Simulation summary

Crystal, Case, Functional, Remark, Result
fragmentation of surface-bound SiN into adsorbed N and Si atoms on the Si-terminated (011) facet of PtSi (Miller indices for b < a < c), -, harmonic transition-state theory on RPBE//rev-vdW-DF2, the surface itself rearranges, "decadic logarithm of the forward rate coefficient in s⁻¹ at 200 °C -2.8; decadic logarithm of the forward rate coefficient in s⁻¹ at 300 °C -0.1; decadic logarithm of the forward rate coefficient in s⁻¹ at 400 °C 1.8; log₁₀(k_−1/s⁻¹), reverse step, per site with θ = 1 for each reacting adsorbate, T = 300 °C 7.7"
amorphous In-Ga-Zn oxide (In:Ga:Zn = 2:1:3), "In atom (bonded to 6 O; 3.30 Å from the defect) at an O vacancy holding two H (charge 0; as two H on metals; the missing O was bonded to 1 In and 2 Zn; nearest metals Zn at 2.2 Å, In at 2.2 Å, Zn at 2.4 Å, In at 2.9 Å and Zn at 3.2 Å)", r2SCAN meta-GGA, not checked against measurements; a learned potential made the glass; with the core hole its sign may differ, "In 1s binding energy shift in the initial-state approximation, relative to the In mean in the pristine film -0.07 eV; initial-state chemical shift of the In 1s XPS binding energy from the same atom's defect-free value 0.03 eV"
shorted capacitor of wurtzite Al0.67Sc0.33N (0001) on Ti-ended TiN(111) and under Al(111), "8 cation planes thick, ordered alloy with zigzag chains of the rarer cation, rock-salt TiN and fcc Al strained to fit the film, abrupt single-domain model, polarized toward the top interface, at the interface that the polarization points away from", r2SCAN+rVV10, not checked against measurements; the bottom electrode is strained by up to 5.6%, "interface distance d from the film's terminal cations to the electrode's first atomic layer 2.46 Å; rumpling of the electrode's first atomic plane 0.09 Å; net Bader charge on the half of the electrode adjacent to the interface 5.76 e/nm²; avg. Bader charge, outermost film N -2.18 e; greatest out-of-plane protrusion of the film's N atoms past its interfacial cation layer 0.85 Å"
gas-phase dissociative electron attachment e⁻ + Ta(OMe) → Ta + OCH3⁻, -, r2SCAN-D4//ωB97X-D3(BJ), "not checked against measurements; includes a large, rough spin-orbit shift; an atom's spin-orbit lowering may be too small", thermochemical threshold at 0 K 2.90 eV
the reaction Si3H8* + Cl* → SiH3SiH2SiH2* + HCl* on Si-terminated C49-TiSi2(021) (axes a < c < b), -, RPBE//rev-vdW-DF2, an adsorbate has partly split, reaction barrier referenced to the separately adsorbed reactants 1.64 eV
an extra Sr atom in amorphous Si3N4, "charge 0, mean over cells", DD-PBE0 on r2SCAN geometries, not checked against measurements; a learned potential made the glass; the guest binds to a flaw of the glass in some cells; a lower path may be missing, barrier to diffuse 10 Å from its lowest-energy site 6.44 eV
isolated neutral He–Cs atom pair, "ΔE = E_pair − ΣE_atom, lowest electronic state identified", scalar-relativistic ωB97M-V, not checked against measurements, interatomic potential at 0.35 Å 667.6 eV; interatomic potential at 0.4 Å 485.9 eV; interatomic potential at 0.45 Å 365.9 eV; interatomic potential at 0.5 Å 282.0 eV; interatomic potential at 0.6 Å 173.3 eV; interatomic potential at 0.7 Å 109.3 eV
(100) surface of β-ZrF4 with one ZrF4 unit added, "reaction Zr* + 4 F* + 2 Hhfac(g) → ZrF2(hfac)2(g) + 2 HF(g) at the added Zr atom (originally bonded to 6 F), 1.54 nm² supercell", HSE06-D3(BJ)//r2SCAN+rVV10, r2SCAN+rVV10 missed its lab check on which materials etch, "overall reaction energy, normalized per atom removed 1.29 eV"
a-InGaZnO (In:Ga:Zn = 1:4:1), "Ga atom (neighbours O at 1.82, 1.87 and 1.94 Å; H at 1.56 Å; nearest metal Zn at 3.02 Å; 1.56 Å from the defect) at an O vacancy holding two H (charge +2; as one H on metal and a hydroxyl; the missing O was bonded to 3 Ga; nearest metals Ga at 1.8 Å, Ga at 2.4 Å, Ga at 2.8 Å, Ga at 2.9 Å and Ga at 3.1 Å)", LAK on r2SCAN geometries, "such values missed their lab check; a learned potential made the glass; the sign means little, as η is near 1", ⁷¹Ga quadrupolar coupling constant C_Q -25.5 MHz; asymmetry parameter η of the electric field gradient tensor 0.97
adsorbate-free W(110), "surface W atom (bonded to H and 10 W, and to C of the adsorbate; 0.1 Å above the adsorbate-free surface's top heavy atom; one of 4 alike) beside intact adsorbed RuCp2, at a coverage of 0.88/nm²", r2SCAN on r2SCAN+rVV10 geometries, "partly dissociated, with a bond stretched by over 18%", "Bader charge on W in the ground state 0.17 e; Bader charge on W in the core-hole state, including the charge of the hole -0.42 e; spread of initial-state W 4f7/2 binding-energy shifts over like sites (maximum minus minimum) 0.34 eV"
amorphous In-Ga-Zn oxide (In:Ga:Zn = 5:1:6), "O atom (bonded to 2 In and 1 Zn; 3.00 Å from the defect) at interstitial H (charge +1; as a hydroxyl; nearest metals Zn at 2.6 Å, In at 2.7 Å, In at 2.7 Å, In at 2.9 Å and Zn at 2.9 Å)", LAK on r2SCAN geometries, such values missed their lab check; a learned potential made the glass, ¹⁷O quadrupole coupling constant (C_Q) 3.71 MHz
reaction MoO2Cl2(g) + CH3OH(g) → Mo(s) + HCHO(g) + O2(g) + 2 HCl(g), -, CCSD(T) with measured sublimation enthalpies, -, enthalpy of reaction at 298 K 5.36 eV